Within r2SCAN meta-GGA, a dilute Al dopant in Co1 Ga2 Zr6 [P-62m] (remark: it replaces Ga) is found to have a ΔH_sol at saturation of 0.02 eV and a ΔV of 1.5 Å³ per solute atom. Within r2SCAN+rVV10, a dilute Mn dopant in Sb8 Te9 [R-3m] (remark: it replaces Sb) is found to have a ΔH_sol at saturation of -0.02 eV, a ΔV of -13.8 Å³ per solute atom and an impurity magnetic moment of 4.4 μ_B. Within r2SCAN meta-GGA, a dilute P dopant in Fe6 Ge6 Ti1 [P6/mmm] (remark: it replaces Ge) is found to have a ΔH_sol at saturation of 1.07 eV and a ΔV of -0.6 Å³ per solute atom. Within r2SCAN meta-GGA, a dilute Fe dopant in filled β-manganese Mo3Co2N (remark: it replaces Co) is found to have a ΔH_sol at saturation of 0.35 eV, a ΔV of 1.0 Å³ per solute atom and an impurity magnetic moment of 2.9 μ_B. Dilute N_B in B3 V2 [Cmcm] was studied in r2SCAN meta-GGA, where its ΔH_sol at saturation equals 3.62 eV and its ΔV equals 2.0 Å³ per solute atom. A dilute Sn dopant in Al8 Mo3 [C2/m] was studied in r2SCAN meta-GGA (remark: it replaces Al), where its ΔH_sol at saturation equals 0.58 eV and its ΔV equals 6.4 Å³ per solute atom. A dilute Sn dopant in Al1 N1 Ti2 [P6_3/mmc] was studied in r2SCAN meta-GGA (remark: it replaces Al), where its ΔH_sol at saturation equals -0.29 eV and its ΔV equals 3.3 Å³ per solute atom. A dilute Sn dopant in C14 WFe2 was studied in r2SCAN meta-GGA (remark: it replaces W), where its ΔH_sol at saturation equals 0.21 eV and its ΔV equals 3.8 Å³ per solute atom.